Simulation summary

[r2SCAN] monoclinic Er2CuB4O10 (P21/c, No. 14): rms vibrational amplitude of erbium along a single axis at T = 0 K = 0.029 Å, rms vibrational amplitude of copper along a single axis at T = 0 K = 0.039 Å, rms vibrational amplitude of boron along a single axis at T = 0 K = 0.048 Å, rms vibrational amplitude of oxygen along a single axis at T = 0 K = 0.049 Å
[r²SCAN+rVV10] Cs2CaThTe4 (P2/m): rms vibrational amplitude of cesium along a single axis at T = 0 K = 0.050 Å, rms vibrational amplitude of calcium along a single axis at T = 0 K = 0.056 Å, rms vibrational amplitude of thorium along a single axis at T = 0 K = 0.033 Å, rms vibrational amplitude of tellurium along a single axis at T = 0 K = 0.042 Å
[r2SCAN] tetragonal HfP2S6 (P42/m, No. 84): rms vibrational amplitude of hafnium along a single axis at T = 0 K = 0.037 Å, rms vibrational amplitude of phosphorus along a single axis at T = 0 K = 0.048 Å, rms vibrational amplitude of sulfur along a single axis at T = 0 K = 0.058 Å
[r2SCAN] Nb3B2 (P4/mbm): rms vibrational amplitude of niobium along a single axis at T = 0 K = 0.029 Å, rms vibrational amplitude of boron along a single axis at T = 0 K = 0.056 Å
[r²SCAN+U] monoclinic Sr2Ti6O13 (C2/m, No. 12): rms vibrational amplitude of strontium along a single axis at T = 0 K = 0.048 Å, rms vibrational amplitude of titanium along a single axis at T = 0 K = 0.039 Å, rms vibrational amplitude of oxygen along a single axis at T = 0 K = 0.058 Å
[r2SCAN] α-Nb2C (Pnma, No. 62): rms vibrational amplitude of niobium along a single axis at T = 0 K = 0.031 Å, rms vibrational amplitude of carbon along a single axis at T = 0 K = 0.051 Å
[r2SCAN] LuAG (Lu3Al5O12): rms vibrational amplitude of lutetium along a single axis at T = 0 K = 0.029 Å, rms vibrational amplitude of aluminum along a single axis at T = 0 K = 0.041 Å, rms vibrational amplitude of oxygen along a single axis at T = 0 K = 0.051 Å
[r2SCAN] orthorhombic perovskite CaRuO3: rms vibrational amplitude of calcium along a single axis at T = 0 K = 0.048 Å, rms vibrational amplitude of ruthenium along a single axis at T = 0 K = 0.029 Å, rms vibrational amplitude of oxygen along a single axis at T = 0 K = 0.056 Å
[r²SCAN+U] ilmenite-type MnGeO3 (R-3, No. 148): rms vibrational amplitude of manganese along a single axis at T = 0 K = 0.043 Å, rms vibrational amplitude of germanium along a single axis at T = 0 K = 0.033 Å, rms vibrational amplitude of oxygen along a single axis at T = 0 K = 0.052 Å
[r²SCAN+rVV10] tetragonal Cs4BiSbCl12 (I41/amd, No. 141): rms vibrational amplitude of cesium along a single axis at T = 0 K = 0.051 Å, rms vibrational amplitude of bismuth along a single axis at T = 0 K = 0.039 Å, rms vibrational amplitude of antimony along a single axis at T = 0 K = 0.042 Å, rms vibrational amplitude of chlorine along a single axis at T = 0 K = 0.067 Å
[r²SCAN+U] A-site-ordered perovskite ErCu3Fe4O12: rms vibrational amplitude of erbium along a single axis at T = 0 K = 0.040 Å, rms vibrational amplitude of copper along a single axis at T = 0 K = 0.036 Å, rms vibrational amplitude of iron along a single axis at T = 0 K = 0.038 Å, rms vibrational amplitude of oxygen along a single axis at T = 0 K = 0.054 Å
[r2SCAN] half-Heusler YAuSn: rms vibrational amplitude of yttrium along a single axis at T = 0 K = 0.038 Å, rms vibrational amplitude of gold along a single axis at T = 0 K = 0.033 Å, rms vibrational amplitude of tin along a single axis at T = 0 K = 0.036 Å
[r2SCAN] monoclinic SrLaMgTaO6 (Pc, No. 7): rms vibrational amplitude of strontium along a single axis at T = 0 K = 0.040 Å, rms vibrational amplitude of lanthanum along a single axis at T = 0 K = 0.035 Å, rms vibrational amplitude of magnesium along a single axis at T = 0 K = 0.048 Å, rms vibrational amplitude of tantalum along a single axis at T = 0 K = 0.027 Å, rms vibrational amplitude of oxygen along a single axis at T = 0 K = 0.057 Å
[r²SCAN+rVV10] Mg2CdZnSe4 (I-42m): rms vibrational amplitude of magnesium along a single axis at T = 0 K = 0.060 Å, rms vibrational amplitude of cadmium along a single axis at T = 0 K = 0.046 Å, rms vibrational amplitude of zinc along a single axis at T = 0 K = 0.050 Å, rms vibrational amplitude of selenium along a single axis at T = 0 K = 0.045 Å
[r²SCAN+rVV10] γ′-GaSe: rms vibrational amplitude of gallium along a single axis at T = 0 K = 0.045 Å, rms vibrational amplitude of selenium along a single axis at T = 0 K = 0.043 Å
[r²SCAN+rVV10] triclinic La3AlCrSe7 (P1, No. 1): rms vibrational amplitude of lanthanum along a single axis at T = 0 K = 0.039 Å, rms vibrational amplitude of aluminum along a single axis at T = 0 K = 0.052 Å, rms vibrational amplitude of chromium along a single axis at T = 0 K = 0.048 Å, rms vibrational amplitude of selenium along a single axis at T = 0 K = 0.044 Å